wurtzite-phase ZnO(0001) hydroxylated to a coverage of 5.6 bridge-bonded OH per nm², butanethiol adsorbed, A = 1.08 nm² per cell; transition-state theory on r2SCAN+rVV10 (remark: not checked against measurements; includes a rearrangement of the surface; the polar slab has an unscreened field); Arrhenius activation energy for molecular desorption (250 °C) 0.85 eV; log10 of the desorption prefactor of the molecularly adsorbed species in s⁻¹ at 250 °C 17.3; log10 of the first-order rate constant for molecular desorption in s⁻¹ at 150 °C 7.1; log10 of the first-order rate constant for molecular desorption in s⁻¹ at 250 °C 9.1; log10 of the first-order rate constant for molecular desorption in s⁻¹ at 350 °C 10.4; log10 of the first-order rate constant for molecular desorption in s⁻¹ at 450 °C 11.3
calcium–xenon neutral-atom pair in isolation, head-on impact, CM-frame energies, lowest electronic state obtained; scalar-relativistic PBE0 (remark: not checked against measurements); apsis of the collision at 1 eV 2.714 Å; apsis of the collision at 3 eV 2.310 Å; apsis of the collision at 10 eV 1.916 Å; apsis of the collision at 30 eV 1.565 Å; apsis of the collision at 100 eV 1.189 Å; apsis of the collision at 300 eV 0.881 Å
FE BaTiO₃ (tetragonal, P4mm, (001) orientation) contacted on both sides by TiN(001) electrodes shorted together, 17 cation planes thick, ending in BaO, rock-salt TiN strained to fit the film, abrupt single-domain model, planes counted from the interface that the polarization points away from; r2SCAN+rVV10 (remark: not checked against measurements; the electrode is strained by up to 6.1%); g(EF) for cation layer 7 0.0038 per eV per cation; g(EF) for cation layer 8 0.25 per eV per cation; g(EF) for cation layer 9 0.0029 per eV per cation; g(EF) for cation layer 10 0.22 per eV per cation; g(EF) for cation layer 11 0.0028 per eV per cation; g(EF) for cation layer 12 0.22 per eV per cation
InGaZnO₄ with an amorphous structure, O atom (bonded to 3 In and 1 Ga; 3.07 Å from the defect) at an O vacancy (charge 0; the missing O was bonded to 1 In, 2 Ga and 1 Zn; nearest metals Ga at 1.5 Å, Ga at 1.7 Å, Zn at 2.2 Å, In at 2.4 Å and Ga at 3.5 Å); HSE06 on r2SCAN geometries (remark: such values missed their lab check; a learned potential made the glass); C_Q (e²qQ/h) of ¹⁷O 2.67 MHz
the reaction Mo(PhEt)2* → Mo(PhEt)* + PhEt* on Mo(110), PhEt: ethylbenzene; optB88-vdW//rev-vdW-DF2 (remark: this method puts whole depositions too far uphill); ΔE of reaction with adsorbates at infinite separation -3.21 eV
amorphous-phase MgSiO₃, reaction Si-O + H2O → Si-OH + H-O of one molecule with one Si-O bond, one representative site, d(Si–O) = 1.62 Å, ∠Si–O–Si = 122°, attacked Si bound to 4 O, leaving O to 2 Si; PBE0-D3(BJ) on r2SCAN+rVV10 geometries (remark: not checked against measurements; a learned potential made the glass; other bonds change too; the search is unsure in glasses with a metal); initial-state energy (molecule next to the bond) referenced to the free gas and the bare glass -0.81 eV
gaseous MoHF⁻, sextet, anion of: fluorohydridomolybdenum; PBE0-D3(BJ)//ωB97X-D3(BJ); electronic energy difference E(quartet) − E(sextet) 0.67 eV
SiO₂(101) (α-cristobalite, single SiOH: 4.9 nm⁻²), surface Si atom (bonded to 3 O, and to F of the adsorbate; 1.8 Å below the adsorbate-free surface's top heavy atom) beside reacted XeF2 (split into FHOXe (with OH from the slab, with no bond to the surface) and F (on Si)), 0.61 nm⁻² coverage; PBEsol ΔSCF on r2SCAN+rVV10 geometries (remark: its lab check passed, but had no case like this; other products may be lower); EB(Si 2p3/2) (adsorbate-free surface E_vac = 0, calibrated to one experimental line) 108.82 eV; XPS chemical shift of Si 2p3/2 from the substrate component 0.42 eV
short-circuited metal-insulator-metal stack (metal: Pt(111), insulator: wurtzite Al₀.₆₇Sc₀.₃₃N(0001)), 8 cation planes thick, ordered alloy with zigzag chains of the rarer cation, fcc Pt strained to fit the film, abrupt single-domain model, with 2/3 N added for each outermost cation at its top interface, at the bottom electrode; spin-polarized r2SCAN+rVV10 on geometries relaxed without spin (remark: the same calculation in r2SCAN+rVV10 missed its lab check; an electrode reconstructed; includes any change in the interface's bonding); ΔφBn on switching P from pointing toward the electrode to pointing away from it -0.32 eV
conversion of H₂O and Ge(OH)₃(GeH₃) to GeH₄ and Ge(OH)₄ in an aqueous medium, 1 M undissociated species in pure water, implicit solvent only; r2SCAN-D4/SMD//B3LYP-D4 (remark: checked against only a few measurements); Gibbs free energy change for the reaction at 25 °C -10.1 kJ mol⁻¹
clean (110)-oriented RuAl surface, C atom (bonded to H, N and 2 C; one of 2 alike) of intact adsorbed SiH3(NiPr2), 1.00 nm⁻² coverage; PBEsol ΔSCF on r2SCAN+rVV10 geometries (remark: its lab check passed, but had no case like this; at best metastable, as a reacted form is lower); C 1s core-level binding energy (CLBE, Fermi-level reference, aligned to one measured peak) 285.89 eV
third transition state of H₂SO₄ attack on the silicon nitride model cluster Si(NHSiH₃)₂(OH)-NHSiH₃ in aqueous solution (Si–N cleavage pathway), 3 further explicit waters, etchant at 1 mol/L, its parts already together, associative path; at this point: Si-N breaks; B3LYP-D4/C-PCM; Si–N distance to the leaving group 2.639 Å; magnitude of the imaginary vibrational frequency 96 1/cm
MoOBr₂ on Si-terminated hexagonal MoSi₂(101̄1); rev-vdW-DF2; ΔE_ZPE upon adsorption 0.04 eV; q_Bader(ads) -1.38 e; ΔΦ_ads at an area of 1.07 nm² per adsorbate 0.29 eV; harmonic ν_max of the adsorbate 612 1/cm
gas-phase dissociative ionization e⁻ + SiF4(thf) → SiF3(thf) + F⁺ + 2 e⁻, thf: tetrahydrofuran; B2GP-PLYP-D3(BJ)//ωB97X-D3(BJ) (remark: not checked against measurements); thermochemical threshold Eth(0 K) 24.18 eV
amorphous HfO₂ with 6.7 OH groups/nm², Zr atom (bonded to 4 N, and to O of the surface) of intact adsorbed Zr(NMe2)4, 0.84 nm⁻² coverage; HSE06 ΔSCF on r2SCAN+rVV10 geometries (remark: its lab check passed, but had no case like this; one small patch, and a learned potential made the glass; its calibration, in a metal, may not carry over; at best metastable, as a reacted form is lower; a bond of the surface opens; less sure for a transition metal in a compound); EB(Zr 3d5/2) (adsorbate-free surface E_vac = 0, calibrated to one experimental line) 185.23 eV
CF3 adsorbed on bare Cu(111), coverage 1.14 per nm², intact; vdW-DF2 (remark: the same calculation in r2SCAN+rVV10 missed its lab check); binding energy to the surface (negative if bound) -1.49 eV
Ga₂O₃ with an amorphous structure, O atom (bonded to 4 Ga; 3.21 Å from the defect) at interstitial H (charge -1; as a hydroxyl; nearest metals Ga at 2.0 Å, Ga at 2.5 Å, Ga at 2.5 Å, Ga at 3.1 Å and Ga at 3.7 Å); r2SCAN (remark: not checked against measurements; a learned potential made the glass; metals trap two of the electrons, and in HSE06 such forms are almost never as stable as charge +1; without the cell's charged background, about 0.2 eV higher per unit of positive charge; with the core hole its sign may differ); initial-state O 1s core-level shift (CLS) from the mean O binding energy in the defect-free film 0.47 eV; initial-state O 1s core-level binding energy shift relative to the same atom in the defect-free structure 0.10 eV
amorphous 1:1:4 indium-gallium-zinc oxide, In atom (neighbours O at 2.01, 2.08, 2.10 and 2.24 Å; nearest metal Zn at 3.12 Å; 2.66 Å from the defect) at an O vacancy (charge +2; the missing O was bonded to 1 In, 1 Ga and 2 Zn; nearest metals Ga at 2.0 Å, Zn at 2.1 Å, Zn at 2.6 Å, In at 2.7 Å and Zn at 3.2 Å); LAK ΔSCF on r2SCAN geometries (remark: not checked against measurements; a learned potential made the glass; includes a lasting rearrangement of the glass; without the cell's charged background, about 0.2 eV higher per unit of positive charge); XPS chemical shift ΔEb of the In 3d level relative to its mean in the defect-free film 0.41 eV
initial complex of MoF₅ with Al(CH₃)₂Cl on the gas-phase ligand-exchange pathway to MoClF₄ + Al(CH₃)₂F, spin doublet; ωB97M-V//ωB97X-D3(BJ) (ωB97X-V for some structures) (remark: not checked against measurements); relative enthalpy ΔH at 298 K (isolated reactants taken as zero) -121.8 kJ mol⁻¹
elementary step *SiN(CH₃)₂ + *H → *HN(CH₃)₂ + *Si on the Si-terminated (011) surface of PtSi (b < a < c setting); harmonic transition-state theory on rev-vdW-DF2 (remark: this method missed its lab check on barriers; the saddle is only one stage's, and another may be higher; DFT didn't follow the whole path); log10(kf/s⁻¹) at 200 °C, per site at unit coverages -3.4; log10(kf/s⁻¹) at 300 °C, per site at unit coverages -0.2; log10(kf/s⁻¹) at 400 °C, per site at unit coverages 2.0; log10 of the site-normalized backward rate constant in s⁻¹ at unit coverages, 300 °C 3.1
helium–lithium neutral-atom pair in isolation, lowest electronic state found, unrestricted calculation; scalar-relativistic r2SCAN; number of unpaired electrons (nα − nβ) at r = 0.6 Å 1; number of unpaired electrons (nα − nβ) at r = 0.7 Å 1; number of unpaired electrons (nα − nβ) at r = 0.8 Å 1; number of unpaired electrons (nα − nβ) at r = 0.9 Å 1; number of unpaired electrons (nα − nβ) at r = 1 Å 1; number of unpaired electrons (nα − nβ) at r = 1.1 Å 1
chromium–germanium neutral-atom pair in isolation, zero of energy at infinitely separated atoms, lowest electronic state obtained; scalar-relativistic PBE0 (remark: not checked against measurements); interaction energy at a separation of 0.6 Å 679.3 eV; interaction energy at a separation of 0.7 Å 404.3 eV; interaction energy at a separation of 0.8 Å 252.6 eV; interaction energy at a separation of 0.9 Å 159.4 eV; interaction energy at a separation of 1 Å 100.9 eV; interaction energy at a separation of 1.1 Å 64.17 eV
Cl-covered Ir(111) at a coverage of 1.3 Cl atoms/nm², starting from the clean surface, surface area of 0.76 nm² per cell; r2SCAN+rVV10; ⟨Q_Bader⟩ for added Cl bound to 3 Ir at an fcc site -0.36 e; mean chlorine–iridium bond length for added chlorine bound to 3 iridium atoms in a face-centered cubic hollow site 2.485 Å
amorphous Al2O3 with 7.2 OH per nm², I atom (in I3Si; bonded to Si; one of 3 alike) of reacted SiI4 (split into I3Si (on O) and I (with no bond to the surface)), coverage 0.90 per nm²; PBEsol ΔSCF on r2SCAN+rVV10 geometries (remark: its lab check passed, but had no case like this; one small patch, and a learned potential made the glass; the surface is metastable, as it has a lower form; other products may be lower); EB(I 3d5/2) (adsorbate-free surface E_vac = 0, calibrated to one experimental line) 625.30 eV